DFT results

| crystal | system | theory | remark | core-level Sn 3d5/2 binding energy (from the vacuum level of the adsorbate-free surface, calibrated to one measured line) [eV] |
|---|---|---|---|---|
| bare, unpassivated (101̄0) GaN | Sn atom (bonded to 4 N, and to N of the surface) of intact adsorbed Sn(NMe2)4, surface concentration Γ = 1.01 nm⁻² | r2SCAN ΔSCF on r2SCAN+rVV10 geometries | its lab check passed, but had no case like this; its calibration, in a metal, may not carry over | 491.51 |